Computed values

We ran r²SCAN on a metal–insulator–metal stack of a-Al2O3 between W(110) electrodes, with 6.2 more O atoms per nm² (remark: one small model of the interface) and found that its areal density of electrons transferred to the electrode (Bader) is -7.56 per nm².